α-quartz GeO2 (P3121), Zr migration by the interstitial mechanism, path: the lowest for long-range travel along one line, charge +2 by HSE06 hybrid DFT (remark: not checked against measurements) -> lowest principal value of the elastic dipole difference, saddle point minus orientation-averaged ground state (positive = expansive) -2.5 eV, ΔP2 (ΔP1 ≤ ΔP2 ≤ ΔP3), principal values of the saddle-point elastic dipole minus the orientation-averaged ground-state dipole, positive = expansive 2.4 eV, max. principal value of the migration dipole tensor, transition state minus orientational average of the ground state (> 0 for expansion) 4.9 eV
the aqueous cleavage of the Si-O bond of Si(OH)2-O in the ring Si(OH)2O(SiH2O)3 (a cluster model of SiO2) by H3PO4, 3 further explicit waters, etchant at 1 mol/L, an alternative to the lowest path found, associative path by r2SCAN-D4/SMD//B3LYP-D4 (remark: this method missed its lab check) -> activation free energy at 25 °C (largest rise from the reactants or any earlier minimum) 70.1 kJ/mol
N on O's site with added H near the interface of amorphous Al2O3 on amorphous InGaZnO4, 2.7 Å into the amorphous InGaZnO4 from interface 2 by r2SCAN meta-GGA (remark: one site in one model; a nearby site is lower; a lower state of another sort isn't counted; includes a wider rearrangement of the stack; an unsure charge correction; the passivant doesn't stay bonded at the defect; its depth differs with its charge; not checked against measurements) -> E_bind of H (isolated-atom reference, positive = stable against loss of the atom), same charge +3 with and without the atom 4.21 eV
Si2N2O (Cmc21), Ni-for-Si substitution (Ni_Si), charge -1, spin 3/2, about C1 symmetry, nucleus: Si with 1 O at 1.59 Å and 3 N at 1.73 to 1.74 Å, 3.15 Å from the atom with the most spin by PBEsol on HSE06 geometries -> atomic spin population (Voronoi partitioning) 0.014 electrons